Calculated properties

Fr₂SeSnTe₂ in C2/m | r2SCAN+rVV10 | avg. Bader charge (Fr): 0.79 e | avg. Bader charge (Sn): 0.99 e | avg. Bader charge (Te): -0.84 e | avg. Bader charge (Se): -0.90 e
Rh2ZrIn in Fm-3m | r²SCAN | avg. Bader charge (Rh): -1.05 e | avg. Bader charge (Zr): 1.70 e | avg. Bader charge (In): 0.40 e
CaCu₂O₄ in Pbcm | r²SCAN | avg. Bader charge (Ca): 1.62 e | avg. Bader charge (Cu): 1.28 e | avg. Bader charge (O): -1.05 e
ordered Sr₀.₁₂₅Ca₀.₈₇₅ in Fm3̄m | r²SCAN | avg. Bader charge (Sr): 0.84 e | avg. Bader charge (Ca): -0.03 e
Al₃IrPt₂Zr₃ in P6̄2m | r²SCAN | avg. Bader charge (Zr): 1.71 e | avg. Bader charge (Ir): -4.19 e | avg. Bader charge (Pt): -3.06 e | avg. Bader charge (Al): 1.72 e
α-O₆SrTa₂ | r²SCAN | avg. Bader charge (Sr): 1.67 e | avg. Bader charge (Ta): 3.03 e | avg. Bader charge (O): -1.29 e
Ba2YSb2 in Ibam | r2SCAN+rVV10 | avg. Bader charge (Ba): 1.26 e | avg. Bader charge (Y): 1.40 e | avg. Bader charge (Sb): -1.96 e
La2Co5Zn12 in R-3m | r²SCAN | avg. Bader charge (La): 1.41 e | avg. Bader charge (Co): -0.17 e | avg. Bader charge (Zn): -0.16 e
AgSb₆Te₁₀ in R3̄m | r2SCAN+rVV10 | avg. Bader charge (Ag): 0.20 e | avg. Bader charge (Sb): 0.59 e | avg. Bader charge (Te): -0.38 e
Cu₅Ge in Cmmm | r²SCAN | avg. Bader charge (Cu): 0.01 e | avg. Bader charge (Ge): -0.07 e
BrNU in P4/nmm | r2SCAN+rVV10 | avg. Bader charge (U): 2.25 e | avg. Bader charge (N): -1.55 e | avg. Bader charge (Br): -0.70 e
AgIrScY in F4̄3m | r²SCAN | avg. Bader charge (Y): 1.66 e | avg. Bader charge (Sc): 1.58 e | avg. Bader charge (Ir): -2.24 e | avg. Bader charge (Ag): -1.00 e
KNaNbOF5 in Pna21 | r²SCAN | avg. Bader charge (K): 0.91 e | avg. Bader charge (Na): 0.91 e | avg. Bader charge (Nb): 3.00 e | avg. Bader charge (O): -1.05 e | avg. Bader charge (F): -0.75 e
Nd3Ni2Sn7 in Cmmm | r²SCAN | avg. Bader charge (Nd): 1.42 e | avg. Bader charge (Ni): -0.59 e | avg. Bader charge (Sn): -0.44 e
CrCs₄S₄ in P4₂/nmc | r2SCAN+rVV10 | avg. Bader charge (Cs): 0.79 e | avg. Bader charge (Cr): 1.38 e | avg. Bader charge (S): -1.14 e
GaHgSbTe in R3m | r2SCAN+rVV10 | avg. Bader charge (Hg): 0.06 e | avg. Bader charge (Ga): 0.46 e | avg. Bader charge (Sb): -0.20 e | avg. Bader charge (Te): -0.32 e